compound	space group	system	functional	result
Rb2LiVS4	Fddd	(010) surface, 6.5 Å film	CHGNet 0.3.0+D3(BJ) (machine-learned potential)	surface energy 0.25 J m-2
TiIrZn<sub>2</sub>	P2<sub>1</sub>/m, monoclinic	(0 1 0) slab, 8.5 Å slab	r2SCAN	vacuum work function 4.61 eV